Computed values

- Cu3Ti2 (space group No. 12), keeping the Ti2Pd3 lattice: EAM (force field) softest optical mode frequency at q = 0 (negative if unstable) 102.5 cm^-1